Computed values

Crystal & Symmetry & Functional & Remark & Result \\
\hline
Ga$_2$Ca$_3$Sr & P4mm, tetragonal & PBEsol & - & min. optical phonon freq. at Γ (imag. as negative) 48.27 cm-1; 300 K lattice-scattering resistivity in the basal plane 33.28 micro-ohm cm; c-axis ρ$_e$-ph at room temperature 39.00 micro-ohm cm; electron-phonon coupling parameter 0.454; electron mean free path at room temperature 6.443 nm \\
Al$_3$CuTi$_2$ & Cmmm, orthorhombic & EAM (force field) & doubtful: it relaxed to a cell whose proportions differ from the given one's by over 8% & min. optical phonon freq. at Γ (imag. as negative) 121.2 cm-1 \\